{"formula": "HfSi3O8", "sg": "P2/m", "xc": "r²SCAN", "mean distance from the Hf site to its 6 nearest neighbours [Å]": 2.030}
{"formula": "La2NiAlO6", "sg": "P4/mmm", "xc": "GGA-PBE", "magnetic moment [μB per atom]": 0.02}
{"formula": "SnCdZn4O6", "sg": "R3", "xc": "HSE06@PBE", "calculated smallest direct gap [eV]": 2.696}
{"formula": "CdZnS2", "sg": "P-4m2", "case": "+2% uniaxial strain along [110], other dimensions held", "xc": "GGA-PBE", "electron effective mass [electron masses]": 0.15}
{"formula": "calcite-type GaBO3", "xc": "DFT-LDA", "lowest optical phonon at the zone centre (negative if imaginary) [cm⁻¹]": 221.5}
{"formula": "Li2VCrO4", "sg": "C2/m", "xc": "GGA-PBE", "largest spin moment on one atom [μB]": 2.592}
{"formula": "PdCoB", "sg": "Fmmm", "xc": "revPBE", "magnetic moment [μB per atom]": 0.35}
{"formula": "ScNiP", "sg": "F-43m", "xc": "GGA-PBEsol", "Poisson's ratio (Hill average)": 0.271, "longitudinal speed of sound in a polycrystal [km/s]": 6.969, "transverse speed of sound in a polycrystal [km/s]": 3.904, "elastic Debye temperature [K]": 527.3}
{"formula": "InGa2PAs2", "sg": "Imm2", "case": "-2% biaxial strain in the (001) plane", "xc": "DFT-LDA", "hole mass (harmonic mean over directions) [m_e]": 0.072, "energy relative to the unstrained cell [meV/atom]": 6.622, "mean in-plane stress, positive in tension [GPa]": -2.340}
{"formula": "WMo2Si6", "sg": "C222", "case": "+1.5% biaxial strain in the (010) plane, other dimensions held", "xc": "HSEsol", "calculated band gap [eV]": 0.45}
{"formula": "LiMnOS", "sg": "P3m1", "xc": "GGA-PBEsol", "magnetic moment [μB per atom]": 0.53}
{"formula": "trigonal Te", "case": "+0.75% biaxial strain in the (10-10) plane", "xc": "GGA-PBEsol", "energy relative to the unstrained cell [meV/atom]": 0.753, "mean in-plane stress, positive in tension [GPa]": 0.483}
{"formula": "ordered LiTa0.5Nb0.5O3", "sg": "R3", "case": "at 4.5 GPa", "xc": "GGA-PBEsol", "lattice constant a [Å]": 5.074, "lattice constant c [Å]": 13.68, "density [g/cm³]": 6.270, "mean distance to the nearest neighbour [Å]": 1.918, "shortest distance from Ta to its first shell of neighbours [Å]": 1.903, "longest distance from Ta to its first shell of neighbours [Å]": 2.065}
{"formula": "Sr2MgWO6", "sg": "I4/m", "case": "at 10 GPa", "xc": "GGA-PBE", "remark": "doubtful", "hole mass (harmonic mean over directions) [m_e]": 1.887}
{"formula": "ordered Ga0.5Al0.5P", "sg": "Cm", "xc": "PET-MAD-S 1.6 (machine-learned potential)", "volume [Å³ per atom]": 20.4}
{"formula": "alpha-W2C", "sg": "P-3m1", "xc": "GGA-PBEsol", "bulk modulus [GPa]": 335}